Computed values

* SnGe$_{2}$As$_{3}$ (#8): MS1 (remark: doubtful: it includes the strain energy of another functional's geometry) energy of mixing from GeAs and SnAs in the C2/m structure 17.22 meV/atom